Relaxed structures from a DFT study of interstitial H in amorphous In-W oxide (In:W = 5:1)

They can include metastable forms and reference structures, such as a clean host or a free molecule. Learned potentials proposed many of the starting structures, and made any amorphous part.

A periodic cell (HIn50O105W10, charge +1), relaxed in HSE06:
166
Lattice="13.1715 0 0 0 13.1715 0 0 0 13.1715" pbc="T T T"
W 6.54 10.006 0.106
O 8.177 10.908 0.082
In 1.815 10.586 0.246
In 1.583 0.69 0.488
In 11.814 9.412 0.531
O 2.483 3.088 0.601
O 9.681 4.139 0.566
O 6.46 0.116 0.834
O 3.292 12.486 0.764
O 12.792 1.661 0.871
O 12.246 4.891 0.948
In 0.546 6.269 0.972
O 4.016 6.769 1.176
In 6.239 7.008 1.152
In 8.716 12.643 1.244
O 6.785 2.787 1.277
H 6.266 12.459 1.326
O 5.675 10.858 1.418
O 7.405 8.726 1.552
O 13.07 10.757 1.671
O 4.468 1.779 1.773
O 10.032 6.83 1.811
O 13.021 8.048 1.797
O 2.583 10.051 2.077
O 10.464 13.134 2.299
In 10.43 4.874 2.401
W 6.152 1.576 2.493
O 1.867 5.74 2.525
O 10.604 9.711 2.481
O 1.521 1.005 2.554
W 12.632 2.088 2.602
In 3.954 11.607 2.577
In 2.804 2.708 2.675
O 7.945 1.107 2.82
O 11.088 2.902 2.844
O 5.72 5.806 2.765
W 3.691 6.036 2.852
O 8.074 11.543 2.884
In 11.669 11.636 2.918
In 8.588 9.542 3.144
O 0.679 3.343 3.165
In 11.399 7.802 3.194
In 0.938 9.684 3.261
O 5.525 13.082 3.261
O 3.731 4.347 3.69
O 11.775 5.818 3.712
O 12.469 0.814 3.829
O 8.674 5.096 3.839
O 5.92 2.678 3.957
O 3.742 7.238 4.028
In 9.547 0.549 4.081
In 6.686 4.705 4.175
O 4.8 10.377 4.196
In 0.438 5.145 4.251
O 0.207 11.507 4.287
O 9.569 7.676 4.356
O 3.019 12.087 4.43
In 6.625 11.724 4.464
In 1.369 0.138 4.585
O 3.159 1.983 4.606
O 1.108 7.033 4.727
O 12.585 8.915 4.652
O 10.62 11.864 4.842
O 2.211 9.525 5.105
O 7.897 10.075 5.1
W 9.236 6.229 5.413
O 8.01 13.123 5.511
W 4.39 2.848 5.629
W 3.588 10.542 5.597
O 10.162 1.746 5.663
O 5.489 4.284 5.844
In 12.111 10.704 5.821
O 10.316 4.912 5.888
O 7.441 5.935 5.885
O 0.256 4.303 6.1
O 0.712 1.272 6.188
W 0.569 7.882 6.217
O 5.206 1.491 6.339
O 5.436 11.547 6.291
In 9.056 11.45 6.253
In 11.835 0.966 6.666
O 12.415 6.918 6.833
O 4.249 9.224 6.791
O 9.433 7.14 6.944
O 3.287 3.291 6.994
O 0.281 9.579 6.99
O 2.875 11.64 6.963
In 8.6 1.399 7.085
O 10.504 10.229 7.22
In 11.835 4.83 7.296
O 1.895 7.458 7.284
O 12.598 12.209 7.307
In 1.165 2.943 7.41
In 4.934 13.011 7.648
In 5.975 9.934 7.745
O 9.995 13.109 7.71
In 6.643 6.073 7.793
O 12.138 2.692 7.979
In 9.078 8.877 7.976
O 7.916 10.735 7.969
O 4.632 6.183 8.076
O 6.883 0.641 8.196
O 7.092 8.129 8.178
In 1.11 11.095 8.179
O 8.395 2.989 8.444
In 3.499 7.933 8.506
O 1.679 4.597 8.731
In 11.081 11.663 8.799
O 3.721 1.028 8.91
In 3.725 4.494 8.859
O 10.791 5.378 8.932
O 5.479 11.572 9.126
O 2.364 9.804 9.276
O 1.244 1.88 9.36
O 5.035 8.982 9.545
In 7.494 12.176 9.482
In 6.837 2.209 9.682
O 5.478 3.75 9.655
O 7.566 5.859 9.68
O 12.65 10.575 9.677
O 1.399 12.503 9.705
O 9.844 8.661 9.831
In 9.277 4.297 9.878
In 12.389 2.25 10.019
W 2.454 0.665 10.128
O 2.555 7.153 10.222
In 11.021 7.058 10.262
O 13.013 7.121 10.33
O 9.435 11.678 10.256
O 11.724 0.202 10.413
In 6.636 7.846 10.351
In 4.057 10.548 10.522
In 1.158 5.466 10.595
In 1.098 8.748 10.62
O 7.688 0.626 10.758
O 10.473 2.678 10.936
O 3.025 4.025 11.019
O 3.593 12.546 11.014
In 9.774 0.556 11.142
O 12.983 3.914 11.14
O 5.155 6.602 11.122
O 7.753 3.451 11.287
In 6.324 4.957 11.339
O 10.159 5.584 11.479
In 12.588 11.624 11.477
O 7.559 9.136 11.627
In 9.498 9.941 11.57
O 2.273 1.514 11.78
O 4.839 1.821 11.941
O 2.947 9.427 11.997
O 5.665 11.101 12.007
In 3.557 7.374 12.203
O 0.25 9.636 12.285
W 3.694 3.154 12.415
In 11.387 4.074 12.441
O 10.525 8.254 12.447
O 1.735 6.323 12.528
O 10.946 11.067 12.606
O 0.946 12.296 12.581
In 4.852 13.001 12.638
O 4.89 4.334 12.928
O 7.383 6.095 12.903
O 5.465 8.543 13.017
O 9.274 0.934 13.081
In 9.348 6.634 13.108
In 8.335 2.742 13.156

A periodic cell (HIn50O105W10, charge +1), relaxed in r2SCAN:
166
Lattice="13.1715 0 0 0 13.1715 0 0 0 13.1715" pbc="T T T"
W 6.535 10.004 0.114
O 8.185 10.908 0.103
In 1.803 10.575 0.252
In 1.585 0.686 0.481
O 2.431 3.139 0.607
O 9.695 4.169 0.557
In 11.794 9.412 0.553
O 6.54 0.454 0.797
O 12.764 1.667 0.838
O 3.295 12.47 0.778
O 12.272 4.859 1.011
In 0.562 6.269 0.985
O 4.004 6.777 1.22
In 6.229 6.994 1.169
In 8.592 12.667 1.246
O 6.873 3.212 1.323
O 5.639 10.869 1.398
O 7.393 8.726 1.572
O 4.483 1.879 1.688
O 13.078 10.772 1.669
O 10.05 6.839 1.806
O 13.02 8.044 1.839
O 2.571 9.946 2.071
W 6.252 1.791 2.224
O 10.386 13.11 2.284
In 10.419 4.869 2.418
H 6.102 12.514 2.442
O 1.514 1.001 2.533
O 10.598 9.732 2.491
W 12.6 2.085 2.579
O 1.866 5.701 2.553
In 3.905 11.503 2.567
In 2.784 2.728 2.665
O 7.953 1.234 2.796
O 11.032 2.871 2.844
O 5.716 5.79 2.802
W 3.695 6.026 2.9
O 7.996 11.556 2.925
In 11.672 11.675 2.92
O 5.568 12.944 3.14
O 0.65 3.328 3.175
In 11.368 7.806 3.224
In 8.581 9.544 3.175
In 0.907 9.63 3.264
O 12.442 0.768 3.778
O 3.725 4.328 3.764
O 8.687 5.064 3.815
O 11.705 5.817 3.804
O 5.858 2.615 3.881
In 9.53 0.582 4.073
O 3.721 7.24 4.08
In 6.711 4.635 4.167
In 0.419 5.151 4.245
O 4.803 10.315 4.215
O 9.519 7.68 4.346
O 0.227 11.495 4.29
O 3.042 12.066 4.428
In 1.388 0.139 4.559
O 3.139 1.914 4.563
In 6.621 11.683 4.573
O 1.075 7.065 4.692
O 12.54 8.92 4.678
O 10.635 11.915 4.87
O 2.179 9.513 5.124
O 7.936 10.06 5.169
W 9.248 6.2 5.417
O 7.99 13.144 5.513
W 4.406 2.783 5.572
W 3.58 10.516 5.609
O 10.145 1.774 5.665
In 12.119 10.709 5.83
O 5.567 4.182 5.862
O 10.271 4.834 5.931
O 7.456 5.921 5.882
O 0.262 4.28 6.084
O 0.699 1.255 6.161
W 0.568 7.874 6.232
O 5.185 1.383 6.268
O 5.431 11.512 6.323
In 9.08 11.491 6.297
In 11.818 0.951 6.654
O 12.408 6.895 6.84
O 4.229 9.201 6.812
O 3.302 3.252 6.947
O 9.493 7.118 6.946
O 0.282 9.565 7.02
O 2.894 11.665 6.978
In 8.573 1.414 7.092
O 10.519 10.226 7.238
In 11.84 4.805 7.294
O 1.91 7.418 7.278
O 12.608 12.209 7.334
In 1.172 2.912 7.396
In 4.879 12.993 7.668
O 9.982 13.106 7.714
In 6.641 5.988 7.807
In 5.975 9.902 7.768
In 9.066 8.864 7.943
O 12.131 2.673 7.975
O 4.62 6.164 8.035
O 7.909 10.734 7.999
O 6.856 0.624 8.209
O 7.09 8.082 8.151
In 1.129 11.106 8.183
O 8.364 2.993 8.457
In 3.51 7.919 8.521
O 1.659 4.59 8.697
In 3.713 4.467 8.818
In 11.091 11.653 8.82
O 3.753 1.082 8.942
O 10.805 5.361 8.94
O 5.44 11.563 9.138
O 2.392 9.803 9.267
O 1.253 1.862 9.352
In 7.458 12.16 9.523
O 5.502 3.786 9.598
O 5.053 8.976 9.571
In 6.795 2.185 9.7
O 7.595 5.847 9.699
O 12.681 10.532 9.686
O 1.448 12.48 9.735
O 9.807 8.657 9.826
In 9.282 4.286 9.883
In 12.403 2.232 10.019
W 2.486 0.668 10.169
O 2.546 7.155 10.229
In 11.011 7.061 10.254
O 13.011 7.113 10.32
In 6.669 7.827 10.348
O 9.43 11.679 10.266
O 11.733 0.171 10.393
In 4.065 10.568 10.546
In 1.168 5.463 10.585
In 1.076 8.766 10.598
O 7.66 0.612 10.808
O 10.474 2.66 10.952
O 3.023 4.045 10.992
O 5.141 6.597 11.087
O 3.64 12.596 11.079
In 9.777 0.531 11.154
O 13.011 3.897 11.152
O 7.729 3.436 11.287
In 6.305 4.952 11.345
O 10.174 5.567 11.481
In 12.594 11.607 11.484
O 7.562 9.128 11.644
In 9.496 9.939 11.576
O 2.232 1.557 11.797
O 4.814 1.854 11.933
O 2.942 9.438 11.997
O 5.708 11.128 11.99
In 3.567 7.381 12.21
O 0.234 9.613 12.303
W 3.664 3.183 12.423
O 10.536 8.244 12.436
In 11.423 4.067 12.461
O 1.753 6.304 12.54
O 10.94 11.079 12.615
O 0.97 12.293 12.555
In 4.945 13.015 12.741
O 4.862 4.381 12.941
O 7.369 6.109 12.885
O 5.446 8.535 13.017
O 9.32 0.943 13.105
In 8.385 2.744 13.12
In 9.347 6.621 13.105

A periodic cell (HIn50O105W10, charge +1), relaxed in HSE06:
166
Lattice="13.1715 0 0 0 13.1715 0 0 0 13.1715" pbc="T T T"
W 6.529 10.024 0.123
O 8.17 10.918 0.115
In 1.793 10.563 0.251
In 1.587 0.673 0.481
O 9.71 4.181 0.549
In 11.791 9.415 0.544
O 2.466 3.11 0.595
O 6.52 0.431 0.822
O 12.788 1.669 0.846
O 3.284 12.469 0.8
O 12.263 4.902 0.944
In 0.552 6.289 0.977
O 4.031 6.782 1.184
In 6.254 7.012 1.16
In 8.565 12.681 1.246
O 6.885 3.166 1.311
O 5.62 10.848 1.407
O 7.389 8.747 1.575
O 4.497 1.857 1.72
O 13.041 10.766 1.676
O 10.011 6.824 1.829
O 12.999 8.056 1.818
O 2.536 9.973 2.077
W 6.256 1.777 2.233
O 10.349 13.086 2.298
In 10.432 4.872 2.415
O 1.519 1.009 2.534
O 1.871 5.763 2.528
O 10.58 9.714 2.506
H 6.1 12.509 2.462
W 12.638 2.093 2.575
In 3.894 11.497 2.587
In 2.805 2.716 2.657
O 7.937 1.23 2.83
O 11.089 2.896 2.819
O 5.726 5.807 2.775
W 3.698 6.043 2.86
O 7.966 11.58 2.925
In 11.642 11.662 2.914
In 8.567 9.588 3.146
O 0.685 3.339 3.161
In 11.367 7.794 3.211
O 5.562 12.934 3.156
In 0.883 9.651 3.262
O 12.445 0.774 3.749
O 3.719 4.352 3.684
O 11.794 5.812 3.702
O 5.864 2.627 3.878
O 8.672 5.07 3.854
O 3.75 7.236 4.045
In 9.506 0.543 4.084
In 6.686 4.66 4.158
In 0.454 5.143 4.248
O 4.788 10.34 4.238
O 0.194 11.492 4.283
O 9.56 7.649 4.388
O 3.015 12.061 4.435
In 1.365 0.12 4.554
O 3.166 1.933 4.558
In 6.599 11.676 4.588
O 1.11 7.031 4.747
O 12.56 8.898 4.672
O 10.619 11.874 4.86
O 2.184 9.508 5.117
O 7.929 10.062 5.132
W 9.214 6.211 5.435
O 7.99 13.116 5.532
W 4.424 2.763 5.576
W 3.558 10.511 5.628
O 10.15 1.732 5.662
O 5.526 4.19 5.827
In 12.108 10.698 5.826
O 10.319 4.907 5.891
O 7.415 5.912 5.889
O 0.691 1.26 6.141
O 0.268 4.279 6.089
W 0.564 7.872 6.239
O 5.215 1.388 6.279
O 5.409 11.524 6.346
In 9.073 11.461 6.284
In 11.827 0.949 6.66
O 4.233 9.209 6.822
O 3.318 3.221 6.948
O 12.414 6.899 6.852
O 9.395 7.111 6.979
O 0.269 9.57 7.004
O 2.846 11.619 6.973
In 8.596 1.397 7.097
O 10.504 10.219 7.237
In 11.848 4.802 7.285
O 1.889 7.457 7.309
O 12.595 12.203 7.319
In 1.184 2.908 7.389
In 4.934 13.009 7.692
O 9.988 13.097 7.712
In 6.652 6.078 7.809
In 5.956 9.925 7.799
O 12.146 2.668 7.971
In 9.065 8.873 7.98
O 7.904 10.737 7.985
O 4.635 6.166 8.067
O 6.881 0.636 8.214
O 7.079 8.132 8.208
In 1.099 11.081 8.202
O 8.4 2.981 8.453
In 3.505 7.916 8.531
O 1.698 4.572 8.696
In 3.741 4.448 8.807
In 11.081 11.657 8.81
O 3.74 1.03 8.939
O 10.804 5.353 8.921
O 5.473 11.574 9.164
O 1.257 1.843 9.342
O 2.366 9.801 9.302
In 7.494 12.169 9.513
O 5.485 3.74 9.649
O 5.023 8.988 9.582
In 6.841 2.202 9.694
O 7.573 5.856 9.692
O 12.65 10.565 9.684
O 1.436 12.476 9.734
O 9.85 8.65 9.832
In 9.286 4.294 9.874
In 12.41 2.235 10.012
W 2.475 0.649 10.162
In 11.032 7.044 10.226
O 2.557 7.147 10.234
O 13.022 7.105 10.318
O 9.441 11.675 10.265
O 11.734 0.192 10.415
In 6.637 7.852 10.388
In 1.185 5.455 10.573
In 1.099 8.732 10.632
In 4.052 10.569 10.562
O 7.712 0.63 10.77
O 10.488 2.676 10.951
O 3.016 4.025 10.992
O 13.007 3.909 11.114
O 5.147 6.602 11.115
O 3.614 12.579 11.087
In 9.794 0.543 11.164
O 7.749 3.458 11.285
In 6.314 4.959 11.337
O 10.18 5.583 11.462
In 12.59 11.61 11.481
O 7.556 9.18 11.617
In 9.502 9.93 11.573
O 2.221 1.533 11.785
O 4.792 1.815 11.946
O 2.949 9.425 12.018
O 5.684 11.14 12.018
In 3.564 7.37 12.219
O 0.238 9.613 12.295
W 3.669 3.162 12.402
In 11.429 4.09 12.426
O 1.735 6.329 12.53
O 10.514 8.251 12.468
O 10.945 11.06 12.597
O 0.947 12.276 12.586
In 4.918 13.004 12.765
O 4.874 4.341 12.908
O 7.386 6.129 12.878
O 5.484 8.544 13.003
O 9.29 0.949 13.101
In 8.406 2.767 13.112
In 9.367 6.605 13.109

A periodic cell (HIn50O105W10, charge +1), relaxed in r2SCAN:
166
Lattice="13.1715 0 0 0 13.1715 0 0 0 13.1715" pbc="T T T"
O 9.303 0.964 0.015
In 8.245 2.739 0.141
In 1.871 10.536 0.217
O 8.248 10.823 0.183
In 1.556 0.632 0.447
O 2.534 3.332 0.595
O 9.669 4.162 0.584
In 11.792 9.416 0.582
O 6.586 0.395 0.688
O 12.774 1.666 0.812
O 3.277 12.402 0.754
In 0.475 6.299 0.93
O 12.213 4.873 1.001
O 4.048 6.945 1.088
In 6.247 7.026 1.139
O 4.488 1.73 1.331
O 5.636 10.8 1.282
In 8.648 12.636 1.328
O 6.922 3.082 1.691
O 13.072 10.791 1.667
O 12.965 8.054 1.845
O 10 6.83 1.871
O 2.572 9.928 2.071
W 6.135 1.335 2.307
O 1.843 5.862 2.445
O 10.421 13.121 2.352
O 1.553 0.994 2.478
In 10.391 4.852 2.486
In 3.957 11.47 2.528
W 12.642 2.097 2.563
In 2.916 2.638 2.572
O 5.622 5.669 2.589
O 7.002 8.442 2.554
O 10.601 9.712 2.595
O 11.062 2.854 2.843
W 3.685 6.058 2.762
O 7.891 1.021 2.864
O 8.021 11.434 2.947
H 6.228 8.794 3.027
In 11.681 11.655 2.969
O 0.7 3.342 3.082
O 5.469 12.998 3.183
In 11.352 7.755 3.279
In 0.905 9.639 3.263
In 8.662 9.497 3.461
In 6.749 4.272 3.563
O 3.596 4.367 3.61
O 5.543 2.444 3.72
O 12.523 0.804 3.801
O 8.624 5.048 3.82
O 11.777 5.771 3.784
O 3.793 7.225 3.983
In 9.568 0.59 4.146
In 0.512 5.14 4.183
O 4.851 10.312 4.164
O 0.218 11.485 4.323
O 9.465 7.638 4.404
O 3.038 12.037 4.366
In 6.627 11.724 4.521
In 1.427 0.155 4.56
O 3.088 1.931 4.553
O 1.123 7.035 4.727
O 12.553 8.883 4.703
O 10.613 11.909 4.914
O 2.201 9.498 5.092
O 7.898 10.112 5.346
O 7.98 0.013 5.545
W 4.421 2.827 5.493
O 5.668 4.137 5.462
W 9.089 6.177 5.509
W 3.584 10.524 5.572
O 10.153 1.808 5.709
O 10.14 4.799 5.928
In 12.093 10.677 5.854
O 0.251 4.228 6.007
O 7.399 5.924 6.076
O 0.75 1.223 6.212
W 0.554 7.84 6.242
O 5.228 1.486 6.283
O 5.413 11.567 6.274
In 9.052 11.563 6.407
In 11.847 0.954 6.65
O 4.247 9.221 6.779
O 3.343 3.388 6.878
O 12.419 6.831 6.854
O 2.852 11.641 6.906
O 9.568 7.133 6.977
O 0.271 9.538 7.037
In 8.562 1.428 7.175
In 11.789 4.727 7.172
O 1.9 7.427 7.304
O 10.508 10.254 7.282
O 12.608 12.199 7.333
In 1.217 2.942 7.363
In 4.998 13.065 7.648
In 5.987 9.937 7.725
O 10.034 13.154 7.715
In 9.039 8.883 7.936
O 12.179 2.661 7.957
In 6.64 5.972 8.004
O 4.612 6.197 8.055
O 7.901 10.769 8.08
In 1.135 11.136 8.13
O 7.077 8.107 8.196
O 6.888 0.605 8.313
In 3.506 7.942 8.507
O 8.336 2.965 8.561
O 1.69 4.595 8.689
In 3.743 4.471 8.797
In 11.113 11.704 8.837
O 3.774 1.127 8.908
O 10.763 5.19 8.866
O 5.37 11.575 9.092
O 2.325 9.827 9.277
O 1.287 1.964 9.419
O 5.63 3.925 9.49
O 4.995 9.023 9.541
O 1.487 12.569 9.619
O 12.697 10.528 9.703
In 6.749 2.152 9.827
O 7.679 5.961 9.842
O 9.848 8.591 9.802
In 7.391 11.983 9.768
In 12.407 2.239 10.007
In 9.277 4.199 9.965
In 10.954 6.906 10.035
W 2.514 0.734 10.138
O 12.941 7.062 10.2
O 2.475 7.219 10.21
O 9.525 11.723 10.288
O 11.768 0.187 10.429
In 6.655 8.012 10.393
In 0.885 8.772 10.449
In 3.968 10.63 10.455
In 1.136 5.453 10.554
O 7.674 0.557 10.873
O 10.496 2.621 10.977
O 3.097 4.138 11.012
O 7.499 9.815 11.048
O 3.58 12.629 11.077
In 9.774 0.546 11.221
O 13.008 3.884 11.164
O 5.192 6.718 11.184
O 7.712 3.421 11.395
In 6.38 5.046 11.363
O 10.258 5.518 11.458
In 9.584 9.915 11.481
In 12.588 11.611 11.499
O 4.904 1.94 11.686
O 5.737 11.496 11.84
O 2.333 1.586 11.858
In 3.458 7.385 12.146
O 3.233 9.507 12.109
O 0.297 9.551 12.296
W 3.741 3.225 12.405
In 11.422 3.965 12.498
O 1.663 6.309 12.486
O 10.426 8.294 12.544
O 1.023 12.247 12.483
O 10.954 11.065 12.634
In 4.804 0.086 12.74
O 5.002 4.362 12.922
O 7.458 6.154 12.93
O 6.123 8.614 12.874
W 6.535 10.353 13.005
In 9.477 6.495 13.124

A periodic cell (HIn50O105W10, charge +1), relaxed in HSE06:
166
Lattice="13.1715 0 0 0 13.1715 0 0 0 13.1715" pbc="T T T"
O 9.273 0.966 0.014
In 8.242 2.75 0.152
In 1.887 10.535 0.203
O 8.239 10.857 0.183
In 1.568 0.651 0.456
In 11.807 9.4 0.548
O 2.519 3.222 0.583
O 9.679 4.158 0.568
O 6.562 0.408 0.718
O 12.794 1.656 0.836
O 3.287 12.443 0.773
O 12.218 4.886 0.947
In 0.488 6.289 0.927
O 4.058 6.95 1.084
In 6.258 7.03 1.138
O 5.628 10.825 1.257
In 8.614 12.658 1.349
O 4.505 1.737 1.469
O 6.936 3.07 1.709
O 13.028 10.759 1.679
O 10.002 6.809 1.849
O 12.957 8.041 1.81
O 2.551 9.981 2.066
W 6.133 1.339 2.349
O 1.856 5.873 2.439
O 10.398 13.091 2.364
O 1.552 1.001 2.502
In 10.4 4.852 2.46
In 3.961 11.491 2.54
W 12.664 2.097 2.572
In 2.903 2.639 2.601
O 5.636 5.678 2.572
O 7.008 8.433 2.569
O 10.579 9.689 2.6
W 3.694 6.061 2.742
O 11.102 2.876 2.824
O 7.907 1.01 2.869
H 6.235 8.766 3.047
O 8 11.423 2.951
In 11.638 11.617 2.958
O 0.713 3.348 3.097
In 11.356 7.755 3.241
O 5.484 13.002 3.217
In 0.894 9.668 3.252
O 3.626 4.367 3.548
In 8.653 9.504 3.464
In 6.75 4.293 3.564
O 11.798 5.779 3.73
O 12.512 0.812 3.792
O 5.663 2.437 3.811
O 8.629 5.047 3.823
O 3.811 7.203 3.971
In 9.559 0.566 4.15
In 0.498 5.134 4.193
O 4.842 10.338 4.173
O 0.188 11.485 4.311
O 9.478 7.628 4.38
O 3.021 12.04 4.368
In 6.625 11.717 4.533
In 1.402 0.129 4.559
O 3.163 1.947 4.568
O 12.575 8.868 4.687
O 1.14 6.998 4.762
O 10.6 11.87 4.905
O 2.216 9.493 5.062
O 7.897 10.116 5.345
W 4.46 2.841 5.521
O 5.616 4.207 5.462
W 9.096 6.192 5.483
W 3.569 10.52 5.573
O 7.991 13.168 5.561
O 10.162 1.775 5.706
In 12.09 10.675 5.848
O 10.172 4.848 5.905
O 0.241 4.238 6.022
O 7.407 5.931 6.044
O 0.742 1.238 6.183
W 0.551 7.841 6.233
O 5.391 11.591 6.283
O 5.289 1.554 6.359
In 9.058 11.552 6.403
In 11.858 0.958 6.656
O 4.256 9.235 6.772
O 3.348 3.38 6.886
O 12.429 6.84 6.859
O 9.525 7.167 6.943
O 2.799 11.597 6.885
O 0.264 9.545 7.011
In 8.589 1.417 7.173
In 11.784 4.728 7.181
O 1.889 7.471 7.309
O 10.508 10.263 7.287
O 12.605 12.199 7.328
In 1.221 2.947 7.353
In 5.98 9.966 7.728
In 5.051 13.088 7.659
O 10.048 13.151 7.713
In 6.649 6.083 7.94
In 9.05 8.899 7.949
O 12.178 2.663 7.956
O 4.628 6.189 8.105
O 7.903 10.775 8.075
In 1.114 11.119 8.137
O 7.081 8.157 8.202
O 6.929 0.602 8.322
In 3.499 7.938 8.509
O 8.357 2.957 8.553
O 1.711 4.584 8.692
In 3.757 4.445 8.794
O 10.736 5.208 8.849
In 11.111 11.71 8.836
O 3.755 1.06 8.909
O 5.396 11.583 9.098
O 2.314 9.831 9.291
O 1.28 1.919 9.373
O 4.984 9.027 9.526
O 5.559 3.831 9.604
O 12.682 10.537 9.705
In 7.418 12.009 9.747
O 1.454 12.537 9.65
In 6.8 2.161 9.818
O 7.613 5.955 9.799
O 9.873 8.583 9.793
In 12.414 2.237 9.998
In 9.272 4.203 9.957
In 10.967 6.901 10.031
W 2.49 0.699 10.129
O 12.945 7.062 10.208
O 2.473 7.229 10.212
O 9.526 11.725 10.287
O 11.763 0.196 10.448
In 6.63 8.016 10.396
In 0.886 8.767 10.447
In 3.97 10.629 10.447
In 1.143 5.455 10.543
O 7.696 0.569 10.858
O 10.502 2.629 10.962
O 3.046 4.11 11.005
O 12.988 3.901 11.122
O 7.513 9.774 11.077
O 3.563 12.609 11.082
In 9.782 0.555 11.239
O 5.197 6.739 11.22
In 6.356 5.042 11.349
O 7.718 3.44 11.401
O 10.235 5.531 11.439
In 9.592 9.905 11.465
In 12.607 11.622 11.491
O 2.279 1.56 11.812
O 4.845 1.903 11.769
O 5.75 11.485 11.828
In 3.45 7.391 12.148
O 3.252 9.511 12.111
O 0.326 9.55 12.284
W 3.704 3.213 12.385
In 11.413 3.99 12.463
O 1.672 6.303 12.483
O 10.414 8.29 12.545
O 10.98 11.027 12.591
O 0.991 12.24 12.557
In 4.816 0.042 12.75
O 4.945 4.355 12.898
O 7.451 6.151 12.923
O 6.141 8.63 12.915
W 6.545 10.361 13.008
In 9.461 6.498 13.113

A periodic cell (HIn50O105W10, charge -1), relaxed in r2SCAN:
166
Lattice="13.1715 0 0 0 13.1715 0 0 0 13.1715" pbc="T T T"
O 8.186 10.939 0.014
W 6.564 9.982 0.075
In 1.844 10.635 0.205
In 8.27 2.74 0.273
In 1.717 0.725 0.474
In 11.824 9.461 0.542
O 2.389 3.08 0.627
O 9.786 4.03 0.642
O 3.455 12.528 0.633
O 6.546 0.466 0.755
O 12.819 1.679 0.873
In 0.589 6.314 1.012
O 12.402 4.799 1.134
O 3.924 6.84 1.25
In 6.197 7.02 1.179
In 8.641 12.676 1.193
O 5.724 10.863 1.363
O 7.481 8.697 1.485
O 4.489 1.888 1.639
O 6.874 3.179 1.726
O 10.318 6.832 1.661
O 13.106 10.829 1.656
O 13.079 8.099 1.873
O 2.609 10.056 2.031
O 10.415 0 2.265
W 6.116 1.4 2.359
In 10.46 4.886 2.416
O 1.58 0.97 2.547
O 10.643 9.768 2.453
In 4 11.598 2.466
W 12.65 2.083 2.611
O 1.848 5.701 2.588
In 2.826 2.702 2.709
O 7.979 1.117 2.767
O 5.687 5.862 2.804
O 11.107 2.89 2.933
W 3.686 6.052 2.92
O 8.072 11.522 2.875
In 11.689 11.715 2.909
In 11.384 7.841 3.23
In 8.607 9.528 3.153
In 0.945 9.693 3.244
O 0.714 3.294 3.253
O 5.501 13.046 3.252
In 6.788 4.323 3.617
O 3.747 4.326 3.713
O 8.69 5.093 3.679
O 12.484 0.748 3.793
O 5.817 2.439 3.946
O 11.616 5.848 3.922
In 9.53 0.588 4.1
O 3.678 7.244 4.123
O 9.399 7.728 4.092
O 4.823 10.333 4.128
In 0.358 5.144 4.233
O 0.245 11.507 4.303
O 3.059 12.062 4.351
In 6.651 11.7 4.46
In 1.436 0.153 4.597
O 3.221 1.92 4.621
O 1.036 7.032 4.725
O 12.553 8.923 4.697
O 10.622 11.897 4.834
O 2.211 9.524 5.07
O 7.899 10.073 5.16
W 9.113 6.292 5.296
W 3.616 10.538 5.532
O 7.992 13.127 5.535
W 4.507 2.893 5.554
O 5.699 4.265 5.566
O 10.111 1.779 5.745
O 7.418 6.314 5.761
In 12.12 10.72 5.826
O 9.928 4.826 6.008
O 0.106 4.293 6.078
O 0.725 1.322 6.166
O 5.448 11.539 6.232
W 0.551 7.86 6.257
In 9.065 11.457 6.29
O 5.273 1.59 6.452
In 11.851 0.99 6.687
O 9.737 7.314 6.671
O 4.26 9.207 6.75
O 3.342 3.462 6.876
O 12.443 6.865 6.931
O 2.896 11.687 6.896
O 0.288 9.567 7.024
In 8.594 1.33 7.237
In 11.607 4.8 7.224
O 10.533 10.248 7.241
O 1.946 7.436 7.255
O 12.643 12.228 7.306
In 1.194 3.038 7.358
H 7.653 4.222 7.631
In 4.914 13.013 7.59
O 10.047 13.041 7.646
In 6.029 9.82 7.67
In 6.793 5.75 7.83
In 9.119 8.804 7.917
O 12.115 2.725 7.995
O 7.914 10.673 8.037
O 4.764 6.14 8.118
In 1.153 11.137 8.143
O 7.18 7.952 8.16
O 6.878 0.579 8.29
In 3.569 7.867 8.47
O 1.736 4.641 8.706
In 3.788 4.457 8.844
In 11.097 11.672 8.822
O 3.793 1.118 8.9
O 10.661 5.343 8.967
O 5.358 11.483 8.996
O 8.764 2.212 9.242
O 2.386 9.811 9.218
O 1.303 1.929 9.287
O 5.092 8.93 9.513
In 7.321 12.061 9.589
O 5.549 3.751 9.691
O 12.687 10.606 9.7
O 1.434 12.542 9.681
O 9.909 8.738 9.795
In 6.65 2.039 9.954
In 12.493 2.329 10.035
O 7.67 5.823 9.95
W 2.514 0.702 10.118
In 9.269 4.227 10.105
O 2.574 7.2 10.211
O 11.727 0.259 10.343
In 10.995 7.05 10.274
O 13.005 7.158 10.275
In 6.683 7.764 10.307
O 9.342 11.879 10.272
In 4.049 10.537 10.449
In 1.197 5.532 10.566
In 1.076 8.804 10.581
In 9.722 0.818 10.935
O 6.827 0.285 11.048
O 3.656 12.596 10.975
O 10.655 2.77 11.087
O 3.041 4.141 11.056
O 13.084 3.987 11.198
O 5.17 6.575 11.178
O 7.689 3.322 11.498
In 6.348 4.931 11.465
In 9.503 10.023 11.538
In 12.59 11.723 11.482
O 10.231 5.608 11.607
O 2.242 1.591 11.732
O 7.637 9.012 11.653
O 4.79 1.947 11.9
O 5.695 10.965 11.895
O 2.945 9.465 11.95
In 3.575 7.418 12.211
O 0.255 9.676 12.287
O 10.546 8.338 12.405
In 5.172 13.034 12.445
W 3.653 3.232 12.466
O 1.724 6.41 12.531
In 11.5 4.096 12.568
O 10.957 11.123 12.596
O 0.995 12.362 12.552
O 9.151 0.94 12.911
O 5.435 8.513 13.039
O 4.84 4.402 13.062
O 7.416 5.997 13.067
In 9.299 6.801 13.1
